Calculations on interstitial Cl in Mo in Im-3m (under 1 bar of Cl2, if no compound forms) with r2SCAN+rVV10 on rescaled r2SCAN geometries (remark: not checked against measurements) yield a log₁₀ c$_{eq}$ (dissolved Cl atoms per host atom, T = 100 °C) of -87.0, a log₁₀ c$_{eq}$ (dissolved Cl atoms per host atom, T = 400 °C) of -50.1 and a log₁₀ c$_{eq}$ (dissolved Cl atoms per host atom, T = 800 °C) of -33.0.
Calculations on interstitial Cl in Pt in Fm-3m (under 1 bar each of HCl and H2, if no compound forms) with RPBE on rescaled r2SCAN geometries (remark: not checked against measurements; run without spin, though r2SCAN would give the crystal moments; the small cell strains the interstitial, raising its energy) yield a log₁₀ c$_{eq}$ (dissolved Cl atoms per host atom, T = 100 °C) of -89.7, a log₁₀ c$_{eq}$ (dissolved Cl atoms per host atom, T = 400 °C) of -52.1 and a log₁₀ c$_{eq}$ (dissolved Cl atoms per host atom, T = 800 °C) of -34.5.
With RPBE on rescaled r2SCAN geometries, we obtain for Cl at an interstitial site ($\mathrm{Cl_{i}}$) in RhAl in Pm-3m, No. 221 (in equilibrium with Cl$_{2}$ at 1 bar, compound phases excluded) (remark: not checked against measurements; the small cell strains the interstitial, raising its energy) a log₁₀ c$_{eq}$ (dissolved Cl atoms per host atom, T = 100 °C) of -96.9, a log₁₀ c$_{eq}$ (dissolved Cl atoms per host atom, T = 400 °C) of -55.6 and a log₁₀ c$_{eq}$ (dissolved Cl atoms per host atom, T = 800 °C) of -36.4.
With r2SCAN meta-GGA, we obtain for Cl at an interstitial site ($\mathrm{Cl_{i}}$) in Ir in Fm-3m, No. 225 (in 1 bar HCl + 1 bar H$_{2}$, provided no compound precipitates) (remark: not checked against measurements; the small cell strains the interstitial, raising its energy) a log₁₀ c$_{eq}$ (dissolved Cl atoms per host atom, T = 100 °C) of -130.7, a log₁₀ c$_{eq}$ (dissolved Cl atoms per host atom, T = 400 °C) of -74.9 and a log₁₀ c$_{eq}$ (dissolved Cl atoms per host atom, T = 800 °C) of -49.0.
Calculations on Cl at an interstitial site ($\mathrm{Cl_{i}}$) in Ru in P6$_{3}$/mmc, No. 194 (in 1 bar HCl + 1 bar H$_{2}$, provided no compound precipitates) with PBEsol on rescaled r2SCAN geometries (remark: not checked against measurements; the small cell strains the interstitial, raising its energy) yield a log₁₀ c$_{eq}$ (dissolved Cl atoms per host atom, T = 100 °C) of -108.0, a log₁₀ c$_{eq}$ (dissolved Cl atoms per host atom, T = 400 °C) of -62.4 and a log₁₀ c$_{eq}$ (dissolved Cl atoms per host atom, T = 800 °C) of -41.1.
Calculations on Cl at an interstitial site ($\mathrm{Cl_{i}}$) in CuAl$_{2}$ in I4/mcm, No. 140 (in equilibrium with Cl$_{2}$ at 1 bar, compound phases excluded) with RPBE on rescaled r2SCAN geometries (remark: not checked against measurements) yield a log₁₀ c$_{eq}$ (dissolved Cl atoms per host atom, T = 100 °C) of -23.4, a log₁₀ c$_{eq}$ (dissolved Cl atoms per host atom, T = 400 °C) of -15.2 and a log₁₀ c$_{eq}$ (dissolved Cl atoms per host atom, T = 800 °C) of -11.3.
With r2SCAN on rescaled RPBE geometries, we obtain for the bound vacancy–chlorine pair in Ni in Fm-3m, No. 225 (ferromagnetic, equilibrium vacancy concentration, p(Cl$_{2}$) = 1 bar, assuming no compound formation) (remark: not checked against measurements; this functional tends to overestimate metals' moments) a log₁₀ c$_{eq}$ (dissolved Cl atoms per host atom, T = 100 °C) of -35.4, a log₁₀ c$_{eq}$ (dissolved Cl atoms per host atom, T = 400 °C) of -20.8 and a log₁₀ c$_{eq}$ (dissolved Cl atoms per host atom, T = 800 °C) of -14.0.
Calculations on Cl at an interstitial site ($\mathrm{Cl_{i}}$) in NiSi in Pnma, No. 62 (host Si forced off its site and replaced there by Cl, exposed to 1 bar Cl$_{2}$ gas, compound formation suppressed) with r2SCAN meta-GGA (remark: not checked against measurements; the small cell strains the interstitial, raising its energy) yield a log₁₀ c$_{eq}$ (dissolved Cl atoms per host atom, T = 100 °C) of -67.8, a log₁₀ c$_{eq}$ (dissolved Cl atoms per host atom, T = 400 °C) of -39.6 and a log₁₀ c$_{eq}$ (dissolved Cl atoms per host atom, T = 800 °C) of -26.4.